[r²SCAN, from the optical spectrum] Ba2Pd (P42/mnm, no. 136): plasma energy of the free electrons = 1.81 eV
[Boltzmann equation in the hybrid HSE06, with Pb's mass set to 56] PbTi2O5 (Pbam, no. 55), temperature: 300, mass of: Pb, mass: 56.0: share of the lattice thermal conductivity that is tunnelling between modes at 300 K by the Boltzmann equation in HSE06, with one element's mass changed = 35.89 %, share of the heat-carrying phonons' scattering that is by four-phonon collisions at 300 K by the Boltzmann equation in HSE06, with one element's mass changed = 14.3 %, free path beyond which half of the heat is carried at 300 K by the Boltzmann equation in HSE06, with one element's mass changed = 15.1 nm, lattice thermal conductivity along a at 300 K by the Boltzmann equation in HSE06, with one element's mass changed = 2.25 W/(m K), lattice thermal conductivity along b at 300 K by the Boltzmann equation in HSE06, with one element's mass changed = 3.25 W/(m K), lattice thermal conductivity along c at 300 K by the Boltzmann equation in HSE06, with one element's mass changed = 2.47 W/(m K)
[r²SCAN+rVV10] CdI2-type hafnium diselenide(0001) surface: ionization potential = 5.87 eV
[r2SCAN] β″-MgAl3: magnetic moment = 0.00 μB/atom